Simulation summary

Formula & Symmetry & Case & Theory & Remark & Result \\
\hline
isolated neutral Re–Pb diatomic system & - & lowest electronic state found, spin-unrestricted & scalar-relativistic r2SCAN & - & S² expectation value at an internuclear distance of 1 Å 0.75; S² expectation value at an internuclear distance of 1.1 Å 0.75; S² expectation value at an internuclear distance of 1.2 Å 0.76; S² expectation value at an internuclear distance of 1.3 Å 0.76; S² expectation value at an internuclear distance of 1.4 Å 0.79; S² expectation value at an internuclear distance of 1.5 Å 0.83 \\
KIn$_{4}$ & I4/mmm & r2SCAN structure & HSE06 + Boltzmann transport with a constant mean free path & not checked against measurements & three-axis-averaged transverse orbital Δρ/ρ(0) at Bℓ = 100 T nm (ℓ the mean free path) 3.2 %; three-axis-averaged transverse orbital Δρ/ρ(0) at Bℓ = 1000 T nm (ℓ the mean free path) 81 %; orbital contribution to the longitudinal magnetoresistance at Bλ = 100 T nm, averaged over x, y and z 1.3 %; orbital contribution to the longitudinal magnetoresistance at Bλ = 1000 T nm, averaged over x, y and z 18 % \\
alpha-AlF$_{3}$ & R-3c & molybdenum interstitial defect (Mo$_{i}$) & r2SCAN with HSE06 band edges & a lower state may be missing; an unsure finite-size correction; such peaks were too low in GaN & emission maximum assuming radiative electron capture by a center of charge +3 4.12 eV \\
vacant O site near the interface of amorphous Al$_{2}$O$_{3}$ on bixbyite-phase In$_{2}$O$_{3}$(001) & - & 2.4 Å into the bixbyite In2O3 from interface 1, total charge 0, reaction: the O vacancy + H2 → 2 H on its cations & hybrid DFT (HSE06) & one path at one site in one model; not checked against measurements & forward barrier height 0.43 eV \\
bare W(110) surface & - & reaction MoOF4 → MoOF3* + F*, 1.13 nm² cell & rev-vdW-DF2//r2SCAN+rVV10 & r2SCAN+rVV10 missed its lab check on barriers; a lower path may exist; other bonds change too; the adsorbed molecule has a nearly broken bond & activation barrier relative to the adsorbed state 0.06 eV \\
reaction Al(N(CH$_{3}$)$_{3}$)* → Al* + N(CH$_{3}$)$_{3}$* on Al/Sc-terminated Al$_{3}$Sc(111) & - & - & harmonic transition-state theory on RPBE//rev-vdW-DF2 & - & log10 of the forward rate constant in s⁻¹ at 200 °C 8.5; log10 of the forward rate constant in s⁻¹ at 300 °C 9.4; log10 of the forward rate constant in s⁻¹ at 400 °C 10.0; log10 of the backward rate constant in site⁻¹ s⁻¹ at 300 °C and unit coverages 11.0 \\
transition state of the gas-phase reaction HfCl4 + SiH3OSiOSiH3 → Hf(SiCl(OSiH3)2)Cl3 & - & singlet path, step 1 of 2; second reactant: a molecular model of a twofold Si, which is a silylene; surface modeled: silica & ωB97X-D3(BJ) & - & length of the Hf–Cl bond that is cleaved in the reaction 2.43 angstrom; Hf–Cl Mayer BO (bond cleaved in the reaction) 0.84; Hf–Si separation for the bond created by the reaction 2.76 angstrom; Mayer bond order of the Hf–Si bond formed in the reaction 0.61; Si–Cl separation for the bond created by the reaction 2.72 angstrom; Mayer bond order of the Si–Cl bond formed in the reaction 0.28 \\
gas-phase reaction ZnCl(NEt2) → ZnCl(NHEt) + C2H4 & - & - & CCSD(T)//PBE0-D3(BJ) & not checked against measurements & 298 K reaction enthalpy 84.1 kJ mol⁻¹ \\